Simulation summary

Formula; Space group; System; Theory; Remark; E_form [eV atom⁻¹]
Ga1 Nb1 O6 Sr2; Fm-3m; -; r2SCAN; -; -3.02
Hf1 Mg1 Zr1; P21/m; (2,2) superlattice; PBEsol; -; 0.04
Ag1 As2 In3 Se2; P-4m2; -; AM05; doubtful: it includes the strain energy of another functional's geometry; -0.31
cubic antiperovskite Sr3SiO; Pm-3m; -; r2SCAN+rVV10; -; -1.52
Co6 Ni1 Pt1; P4/mmm; (2,2) superlattice; r2SCAN; -; -0.01
TaVIr2; P4/mmm; 2 + 2 superlattice; PET-OMat-S (machine-learned potential); -; -0.54
Al3 Co1 Ni2 Pt1 Ru1; R3m; (2,2) superlattice; HSE06; doubtful: it includes the strain energy of another functional's geometry; -0.71
ordered Cs0.5Na0.5ZnAs0.5P0.5; P4mm; (1,1) superlattice; r2SCAN; -; -0.51
Sr4CdInSi2; Pmm2; 1 + 1 superlattice; PET-OMAD-S (machine-learned potential); -; -0.39
Bi1 Nb1 O4; Cmc21; -; LDA; -; -2.47
Co1 Mo1 Ta1; Imma; (1,1) superlattice; HSE06; doubtful: it includes the strain energy of another functional's geometry; 0.22
ordered Ba0.25Sr0.75InP; I4mm; -; SCAN+rVV10; doubtful: it includes the strain energy of another functional's geometry; -0.85
HfZrNi2Au2Al2; P-3m1; 2 + 2 superlattice; r2SCAN-L; doubtful: it includes the strain energy of another functional's geometry; -0.56
FeRuAlP; Pmm2; 2 + 2 superlattice; r2SCAN; doubtful; -0.24
Pd4 W1; I4/m; -; LDA; doubtful: it includes the strain energy of another functional's geometry; -0.12
Au1 Fe1 Y2; P4/mmm; -; LDA; doubtful: it includes the strain energy of another functional's geometry; -0.39